Calculations on CeCl6F2 (space group P-1, #2) with r2SCAN with spin–orbit coupling yield a spin-orbit-induced spin splitting in the valence band of 0.00 meV, a k-linear spin-splitting coefficient of the valence band of 0.00 eV Å, a spin-splitting energy ΔE (CB) of 0.00 meV and a SOC-induced spin-splitting parameter α (conduction band) of 0.00 eV Å. Calculations on Cs4KCuO2S (space group P4/mmm, #123) with r2SCAN with spin–orbit coupling yield a spin-orbit-induced spin splitting in the valence band of 0.00 meV, a k-linear spin-splitting coefficient of the valence band of 0.00 eV Å, a spin-splitting energy ΔE (CB) of 0.00 meV and a SOC-induced spin-splitting parameter α (conduction band) of 0.00 eV Å. Calculations on y-YPS with r2SCAN with spin–orbit coupling yield a spin-orbit-induced spin splitting in the valence band of 0.00 meV, a k-linear spin-splitting coefficient of the valence band of 0.00 eV Å, a spin-splitting energy ΔE (CB) of 0.00 meV and a SOC-induced spin-splitting parameter α (conduction band) of 0.00 eV Å. With r2SCAN with spin–orbit coupling, we obtain for diantimony trisulfide (space group P-1, #2) a spin-orbit-induced spin splitting in the valence band of 0.00 meV, a k-linear spin-splitting coefficient of the valence band of 0.00 eV Å, a spin-splitting energy ΔE (CB) of 0.00 meV and a SOC-induced spin-splitting parameter α (conduction band) of 0.00 eV Å.